DFT results

GFN1-xTB (tight binding) run on CoNi3Si8 (Cmmm) finished: average volume per atom = 14.5 Å³ per atom
SevenNet-0+D3(BJ) (machine-learned potential) run on In2Ga2SSe3 (P3m1), -3% uniaxial strain along [11-20] finished: E_strain = 4.358 meV/atom, applied uniaxial stress (σ > 0 for tension) = -1.778 GPa
DFT (PBE) run on tin cadmium sulfide SnCdS2 (P4/mmm) (remark: doubtful) finished: avg. Fermi velocity v_F = 7.108 10⁵ m/s
r2SCAN meta-GGA run on WTiCO (R3m) finished: formation enthalpy = -1.19 eV per atom